Simulation summary

At the the study of a defect (r²SCAN, against HSE06's band edges) level, a Cu interstitial defect in X1-O5SiTm2 shows a defect's formation energy in mid-gap, under the growth that favours it of 3.05 eV and a mid-gap cost of interstitial Cu from its element of 3.05 eV.
According to r²SCAN+rVV10, CsH2RbSSe (Pm, no. 6) has a volume of 29 Å³/atom.
At the RPBE level, the (01-11) face of Fe2Ga (P-3m1, no. 164) (remark: on (01−11), next to Fe) shows a barrier to splitting adsorbed H2 in RPBE of 0.04 eV, a transition-state energy for splitting H2 in RPBE of -0.08 eV and an energy of H2's fragments side by side in RPBE of -0.39 eV.
At the r²SCAN level, the (21-31) face of Cu3Mg2Pt (R-3m, no. 166) shows a surface energy of 1.5 J/m2.
At the r²SCAN+rVV10 level, CaCs4Na3SbTe3 (P2_1/m, no. 11) shows a formation energy of -1.2 eV/atom.
At the HSE level, GeO5Y2 (C2/c, no. 15) shows a theoretical band gap of 5.8 eV.
At the r²SCAN level, MnPaSi (Pnma, no. 62) shows a magnetic moment of 0.0 μB/atom.
According to r²SCAN, Ba4CuHf2O9ScTe (P4/nmm, no. 129) has a volume of 17 Å³/atom.
According to r²SCAN, Be2S3Zn (P6_1, no. 169) has a volume of 16 Å³/atom.
According to a hydrogen-like model (on r²SCAN's band mass), a Cd-for-Ag substitution in AgF2H (I4/mcm, no. 140) (remark: a hydrogen-like estimate) has a dopant donor level below the conduction-band bottom of 0.06 eV and a defect's deepest level, from the nearer band edge of 0.06 eV.
According to r²SCAN+rVV10, the (11-21) surface of NaMoAs2 (P-6m2) has a surface energy of 0.7 J/m2.
At the HSEsol level, ordered Na0.75Li0.25F (Pm-3m, no. 221) shows a volume of 11 Å³/atom.
According to r²SCAN, CHfZr (F-43m, no. 216) has a shear modulus of 76 GPa and a Young's modulus of 194 GPa.
According to r²SCAN, the (201) surface of Ba24RhSb5I30 (C2/m) has a surface energy of 0.1 J/m2.
According to r²SCAN, a H interstitial defect in Ge12Mo11Si12Tc (Amm2, no. 38) has a binding energy of one added H atom of -1.31 eV, a volume that one added H atom takes up of 4.0 Å³ and a change of the cell's net moment with one H atom added of 0.00 μB.
At the HSE06 (on a learned potential's structures, which DFT didn't relax again where its forces were small, with any size correction from that potential's own relaxations, and in HSE06's lattice) level, pyrochlore La2Hf2O7 (Fd-3m) (ion: Cu, by: interstitial, directions: 1) shows a migration barrier for interstitial Cu along the easiest path, by HSE06 of 1.31 eV.